| Formula | Symmetry | Case | Method | Remark | Result | experiment |
|---|---|---|---|---|---|---|
| Ag₈Al | I4/mmm | - | GFN1-xTB (tight binding) | - | polycrystalline shear modulus in the Voigt-Reuss-Hill approximation 18.95 GPa; VRH-averaged elastic modulus E 53.52 GPa; stiffness matrix element C11 128.5 GPa; stiffness matrix element C12 80.97 GPa; stiffness matrix element C13 93.77 GPa; stiffness matrix element C33 117.1 GPa | - |
| W₄Mo₂C₃Si₃ | P3m1 | - | PET-MAD-S 1.6 (machine-learned potential) | - | polycrystalline shear modulus in the Voigt-Reuss-Hill approximation 132.6 GPa; VRH-averaged elastic modulus E 338.8 GPa; stiffness matrix element C11 380.6 GPa; stiffness matrix element C12 160.3 GPa; stiffness matrix element C13 200.5 GPa; stiffness matrix element C33 408.9 GPa | - |
| ScGaCu2O4 | P-3m1 | 1 + 1 superlattice | PET-MAD-S 1.6 (machine-learned potential) | - | polycrystalline shear modulus in the Voigt-Reuss-Hill approximation 56.05 GPa; VRH-averaged elastic modulus E 150.2 GPa; highest phonon frequency at q = 0 for the cell used in the calculation 746.5 1/cm; ν_VRH 0.340; polycrystalline longitudinal sound velocity 6.561 km s⁻¹; aggregate shear-wave velocity V_S 3.231 km s⁻¹ | - |
| antifluorite dipotassium monosulfide | - | - | DFT-PBEsol | - | polycrystalline shear modulus in the Voigt-Reuss-Hill approximation 10.16 GPa; VRH-averaged elastic modulus E 26.21 GPa; stiffness matrix element C11 36.78 GPa; stiffness matrix element C12 12.76 GPa; stiffness matrix element C44 9.09 GPa | - |
| W₂Ta₃ | C2/m | - | SevenNet-0 (machine-learned potential) | - | polycrystalline shear modulus in the Voigt-Reuss-Hill approximation 39.24 GPa; VRH-averaged elastic modulus E 111.6 GPa; ν_VRH 0.422; polycrystalline longitudinal sound velocity 4.089 km s⁻¹; aggregate shear-wave velocity V_S 1.502 km s⁻¹; θ_D^el 196.0 K | Ta0.60W0.40 (alloy, A2 (bcc), Im-3m): Debye temperature = 291 K (calorimetric, low-temperature limit); Ta0.6W0.4 (alloy, Im-3m): Young's modulus = 290 GPa (polycrystal, powder metallurgy, read from smoothed curve) |
| La₃Te₂S | P-3m1 | - | PET-OMat-S (machine-learned potential) | - | polycrystalline shear modulus in the Voigt-Reuss-Hill approximation 26.56 GPa; VRH-averaged elastic modulus E 69.32 GPa; stiffness matrix element C11 91.85 GPa; stiffness matrix element C12 33.57 GPa; stiffness matrix element C13 50.59 GPa; stiffness matrix element C33 80.57 GPa | - |
| Ag₈Ge | I4/mmm | - | SevenNet-0 (machine-learned potential) | - | polycrystalline shear modulus in the Voigt-Reuss-Hill approximation 12.94 GPa; VRH-averaged elastic modulus E 37.03 GPa; stiffness matrix element C11 110.7 GPa; stiffness matrix element C12 76.34 GPa; stiffness matrix element C13 81.69 GPa; stiffness matrix element C33 103.2 GPa | - |
| Ba₃SSe₂ | C2/c | - | PET-OMAD-S (machine-learned potential) | - | polycrystalline shear modulus in the Voigt-Reuss-Hill approximation 21.50 GPa; VRH-averaged elastic modulus E 54.62 GPa; ν_VRH 0.270; polycrystalline longitudinal sound velocity 3.743 km s⁻¹; aggregate shear-wave velocity V_S 2.099 km s⁻¹; θ_D^el 214.4 K | - |
| HgAs₂ | Pna2₁ | - | PET-OMat-S (machine-learned potential) | - | polycrystalline shear modulus in the Voigt-Reuss-Hill approximation 16.45 GPa; VRH-averaged elastic modulus E 42.96 GPa; highest phonon frequency at q = 0 for the cell used in the calculation 240.9 1/cm; ν_VRH 0.306; polycrystalline longitudinal sound velocity 2.972 km s⁻¹; aggregate shear-wave velocity V_S 1.571 km s⁻¹ | - |
| Mo4Ni3 | P6/mmm | - | EAM (force field) | - | polycrystalline shear modulus in the Voigt-Reuss-Hill approximation 81.12 GPa; VRH-averaged elastic modulus E 209.7 GPa; stiffness matrix element C11 321.9 GPa; stiffness matrix element C12 128.2 GPa; stiffness matrix element C13 85.21 GPa; stiffness matrix element C33 284.1 GPa | - |
| Ti₄CN₃ | Pmmm | - | PET-OMat-S (machine-learned potential) | - | polycrystalline shear modulus in the Voigt-Reuss-Hill approximation 173.3 GPa; VRH-averaged elastic modulus E 426.1 GPa; ν_VRH 0.230; polycrystalline longitudinal sound velocity 9.722 km s⁻¹; aggregate shear-wave velocity V_S 5.760 km s⁻¹; θ_D^el 888.9 K | - |
| NaAlS₂ | P-3m1 | - | PET-MAD-S 1.6 (machine-learned potential) | - | polycrystalline shear modulus in the Voigt-Reuss-Hill approximation 38.36 GPa; VRH-averaged elastic modulus E 95.41 GPa; stiffness matrix element C11 143.0 GPa; stiffness matrix element C12 46.69 GPa; stiffness matrix element C13 17.91 GPa; stiffness matrix element C33 116.0 GPa | - |
| Co₂Al₂Si | P-3m1 | - | MACE-MPA-0 (machine-learned potential) | - | polycrystalline shear modulus in the Voigt-Reuss-Hill approximation 95.44 GPa; VRH-averaged elastic modulus E 243.9 GPa; stiffness matrix element C11 301.7 GPa; stiffness matrix element C12 137.9 GPa; stiffness matrix element C13 108.5 GPa; stiffness matrix element C33 332.4 GPa | - |
| SnCoGe | F-43m | - | PET-OMat-S (machine-learned potential) | - | polycrystalline shear modulus in the Voigt-Reuss-Hill approximation 31.89 GPa; VRH-averaged elastic modulus E 86.79 GPa; stiffness matrix element C11 159.7 GPa; stiffness matrix element C12 76.19 GPa; stiffness matrix element C44 26.60 GPa; ν_VRH 0.361 | - |
| Ge₂Sn₃ | R3m | - | GFN1-xTB (tight binding) | - | polycrystalline shear modulus in the Voigt-Reuss-Hill approximation 8.50 GPa; VRH-averaged elastic modulus E 24.42 GPa; stiffness matrix element C11 75.51 GPa; stiffness matrix element C12 69.33 GPa; stiffness matrix element C13 42.76 GPa; stiffness matrix element C33 107.6 GPa | - |
| InGa₄P₅ | Imm2 | - | PET-MAD-S 1.6+D3(BJ) (machine-learned potential) | - | polycrystalline shear modulus in the Voigt-Reuss-Hill approximation 45.71 GPa; VRH-averaged elastic modulus E 114.7 GPa; highest phonon frequency at q = 0 for the cell used in the calculation 380.8 1/cm; ν_VRH 0.254; Vickers hardness predicted by an empirical model 6.902 GPa; polycrystalline longitudinal sound velocity 5.646 km s⁻¹ | - |
| Sc₂NiZn₃ | R-3m | - | PET-OMat-S (machine-learned potential) | - | polycrystalline shear modulus in the Voigt-Reuss-Hill approximation 42.96 GPa; VRH-averaged elastic modulus E 111.5 GPa; stiffness matrix element C11 144.9 GPa; stiffness matrix element C12 70.27 GPa; stiffness matrix element C13 56.73 GPa; stiffness matrix element C33 168.3 GPa | - |
| KNa₃SiCN₄ | Cm | - | PET-OMat-S (machine-learned potential) | - | polycrystalline shear modulus in the Voigt-Reuss-Hill approximation 13.27 GPa; VRH-averaged elastic modulus E 34.96 GPa; highest phonon frequency at q = 0 for the cell used in the calculation 1956 1/cm; ν_VRH 0.317; polycrystalline longitudinal sound velocity 4.923 km s⁻¹; aggregate shear-wave velocity V_S 2.548 km s⁻¹ | - |
| HgAsAlSeTe3 | P1 | - | PET-OMAD-S (machine-learned potential) | - | polycrystalline shear modulus in the Voigt-Reuss-Hill approximation 9.29 GPa; VRH-averaged elastic modulus E 24.53 GPa; ν_VRH 0.321; polycrystalline longitudinal sound velocity 2.409 km s⁻¹; aggregate shear-wave velocity V_S 1.238 km s⁻¹; θ_D^el 133.0 K | - |
| WCo₂Ni | P4/mmm | - | MACE-MPA-0 (machine-learned potential) | - | polycrystalline shear modulus in the Voigt-Reuss-Hill approximation 140.0 GPa; VRH-averaged elastic modulus E 357.4 GPa; stiffness matrix element C11 423.9 GPa; stiffness matrix element C12 186.4 GPa; stiffness matrix element C13 190.6 GPa; stiffness matrix element C33 418.8 GPa | - |
| MnTlAl2 | I4/mmm | - | PET-OMat-S (machine-learned potential) | not the ground state | polycrystalline shear modulus in the Voigt-Reuss-Hill approximation 20.43 GPa; VRH-averaged elastic modulus E 48.27 GPa; stiffness matrix element C11 67.56 GPa; stiffness matrix element C12 22.30 GPa; stiffness matrix element C13 -7.35 GPa; stiffness matrix element C33 78.14 GPa | - |
| MgCd₃Se₂S₂ | Cmm2 | - | MACE-MPA-0 (machine-learned potential) | - | polycrystalline shear modulus in the Voigt-Reuss-Hill approximation 14.79 GPa; VRH-averaged elastic modulus E 40.04 GPa; highest phonon frequency at q = 0 for the cell used in the calculation 291.5 1/cm; MgCd₃S₄–MgCd₃Se₄ mixing energy (P-43m endmembers as reference) 5.770 meV per atom; ν_VRH 0.353; polycrystalline longitudinal sound velocity 3.845 km s⁻¹ | - |
| Hg₂SSe | Pmn2₁ | - | PET-OMat-S (machine-learned potential) | - | polycrystalline shear modulus in the Voigt-Reuss-Hill approximation 15.25 GPa; VRH-averaged elastic modulus E 41.01 GPa; ν_VRH 0.345; polycrystalline longitudinal sound velocity 2.954 km s⁻¹; aggregate shear-wave velocity V_S 1.438 km s⁻¹; θ_D^el 156.8 K | - |
| Cd₄SnSe₃Te₂ | R3m | - | PET-OMAD-S (machine-learned potential) | - | polycrystalline shear modulus in the Voigt-Reuss-Hill approximation 23.32 GPa; VRH-averaged elastic modulus E 61.53 GPa; stiffness matrix element C11 86.58 GPa; stiffness matrix element C12 39.92 GPa; stiffness matrix element C13 45.17 GPa; stiffness matrix element C33 77.48 GPa | - |